RuV$_3$Nb$_2$ [Cmmm] was studied in DFT (LDA), where its R(589 nm) equals 64.20 %, its n at 589 nm equals 3.375, its extinction coefficient κ (λ = 589 nm) equals 4.310, its n at 193 nm equals 0.887 and its extinction coefficient κ (λ = 193 nm) equals 2.643.

Within HSE06+D3(BJ), NbO$_2$I [Pnma] is found to have a R(589 nm) of 25.36 %, a n at 589 nm of 2.994, an extinction coefficient κ (λ = 589 nm) of 0.305, a n at 193 nm of 2.135 and an extinction coefficient κ (λ = 193 nm) of 1.377.